Calculated properties

r²SCAN+rVV10 gives HoSI [Pmmn] an electron mass (along a) of 0.50 m_e, an electron mass (along b) of 1.2 m_e and an electron mass (along c) of 1.9 m_e.
r2SCAN predicts that Cs3Y2(NH2)9 [R-3c] has an electron mass (in the ab plane) of 0.47 m_e and an electron mass (along c) of 0.41 m_e.
r²SCAN+rVV10 gives GeSeF [C2/m] an electron mass (along b) of 0.40 m_e, an electron mass (along c) of 0.92 m_e and an electron mass (normal to the bc plane) of 40 m_e.
r²SCAN+rVV10 gives KCeCuTe3 [Cmcm] an electron mass (along a) of 20 m_e.
r2SCAN predicts that CrCmO4Cl [C2/m] has an electron mass (at 20° from c) of 2.4 m_e, an electron mass (at 2° from [101]) of 3.0 m_e and an electron mass (along b) of 4.3 m_e.
r²SCAN+rVV10 gives C24H20Cl2O2 [P-1] an electron mass (at 6° from a) of 2.4 m_e, an electron mass (at 13° from [11−1]) of 3.8 m_e and an electron mass (at 21° from [1−1−1]) of 9.4 m_e.
r²SCAN+rVV10 predicts that C9H10N4O3 [P-1] has an electron mass (at 15° from a) of 2.6 m_e and an electron mass (at 2° from [111]) of 7.8 m_e.
r²SCAN+rVV10 gives Fr2PbI2Cl2 [I4/mmm] an electron mass (in the ab plane) of 0.29 m_e and an electron mass (along c) of 2.5 m_e.